Calculated properties

MgHg2STeSe (P1)
functional: optPBE-vdW
remark: doubtful: it includes the strain energy of another functional's geometry
formation energy referenced to the Cm phases of MgHg$_2$STe$_2$ and MgHg$_2$SSe$_2$: -8.962 meV atom⁻¹